First-principles data

rVV10 run on AuGa in Pnma, orthorhombic, (001) face, 9.5 Å thick film finished: mean density of states in a window of roughly ±0.2 eV centred on E_F = 0.364 states/eV per atom
r²SCAN+rVV10 run on MgCuAl2 in Cmcm, (001) surface, 14.1 Å film finished: mean density of states in a window of roughly ±0.2 eV centred on E_F = 0.346 states/eV per atom